(111) carbon surface (space group Fd$\bar{3}$m, no. 227), hydrogen-terminated film, 8.2 Å thick by HSE03 => electron affinity 0.69 eV
(11$\bar{2}$0) CdBeSSe surface (space group R3m, no. 160), slab thickness = 5.8 Å by PET-OMat-S+D3(BJ) (machine-learned potential) => γ$_{surf}$ 0.56 J/m²
NbTaNa$_{2}$O$_{6}$ (space group P4/mmm, no. 123) by SevenNet-0 (machine-learned potential) => mixing energy relative to NaTaO$_{3}$ and NaNbO$_{3}$ in the Pm$\bar{3}$m structure 0.888 meV atom⁻¹
Al$_{3}$P$_{2}$As (space group P3m1, no. 156) by RPBE+D3 => calculated electronic band gap 1.46 eV
Hf2ZrCN2 (space group P-3m1), neutral Zr vacancy, 24-atom cell by revPBE => density of states within about 0.4 eV of the Fermi energy 0.175 states/eV per atom
(010) PdTiSi$_{2}$ surface (space group Pmc2$_{1}$, no. 26), slab thickness = 9.5 Å by optB88-vdW (remark: doubtful: it includes the strain energy of another functional's geometry) => γ$_{surf}$ 1.50 J/m²
(10$\bar{1}$0) cinnabar mercuric telluride surface, slab thickness = 14.3 Å by PBE+D3(BJ) => ionization energy 4.84 eV [experiment: HgTe (F-43m): ionisation energy = 5.5 eV (photoelectric threshold)]
MnP$_{2}$SnS$_{6}$ (space group C2, no. 5), 2D form, 2-layer-thick film by rev-vdW-DF2 => electron affinity 4.61 eV
(010) ZnHgCdS$_{3}$ surface (space group Imm2, no. 44), slab thickness = 4.0 Å by PBE0@PBE => ionization energy 6.64 eV
titania (space group P3$_{1}$21, no. 152), H$_{\mathrm{i}}$ (q = 0), supercell of 27 atoms by GGA-PBE => largest atomic shift in the host crystal 0.726 Å
Ga$_{4}$Al$_{2}$ZnAgHf$_{4}$ (space group P$\bar{1}$, no. 2) by PW91 (remark: doubtful: it includes the strain energy of another functional's geometry) => mixing energy relative to Hf$_{4}$AgZnAl$_{6}$ and Hf$_{4}$AgZnGa$_{6}$ in the C2/m structure -11.52 meV atom⁻¹
(110) SnSSe surface (space group Imma, no. 74), slab thickness = 10.6 Å by r²SCAN => γ$_{surf}$ 0.33 J/m²
Al$_{2}$GaInO$_{6}$ (space group R3, no. 146) by GGA-PBEsol => ε$_{s}$ 12.9
SnAu (space group Cmcm, no. 63), Al$_{\mathrm{Sn}}$, 1-in-16 doping, with -1.5% equibiaxial strain parallel to (11$\bar{2}$0) by GGA-PBEsol => substitutional energy -0.13 eV
TiRuAgAl (space group F-43m), (110) surface, 4.4 Å film by GGA-PBE => density of states within about 0.2 eV of the Fermi energy 0.888 states/eV per atom
zinc metatitanate (space group Pna2$_{1}$, no. 33) by MACE-MPA-0 (machine-learned potential) => bulk modulus 139 GPa
(11$\bar{2}$0) Ga$_{3}$NPAs surface (space group P3m1, no. 156), slab thickness = 3.7 Å by SevenNet-l3i5 (machine-learned potential) => γ$_{surf}$ 0.24 J/m²
PtPdSn8 (space group C222) by PET-OMat-S (machine-learned potential) => atomic volume 24.9 Å3/atom
Ba4In2S5Te2 (space group P4/mbm), (100) surface, 8.5 Å film by GGA-PBE => γ$_{surf}$ 0.36 J/m²
(100) Ru$_{2}$PSb surface (space group Pmn2$_{1}$, no. 31), slab thickness = 9.4 Å by GGA-PBE => density of states within about 0.2 eV of the Fermi energy 0.762 states/eV per atom
(001) yttrium orthoniobate surface (space group P2/c, no. 13), slab thickness = 7.9 Å by GGA-PBEsol => ionization energy 7.22 eV
(100) Hg$_{3}$S$_{2}$Se surface (space group I$\bar{4}$m2, no. 119), slab thickness = 8.4 Å by GGA-PBEsol => γ$_{surf}$ 0.20 J/m²
Cd$_{2}$Mg$_{2}$Te$_{3}$Se (space group C2, no. 5) by PBE+D3 => E$_{form}$ -0.73 eV/atom
In$_{4}$Ca$_{4}$SbAs$_{3}$ (space group R3m, no. 160) by LAK => calculated highest occupied to lowest unoccupied eigenvalue gap 0.173 eV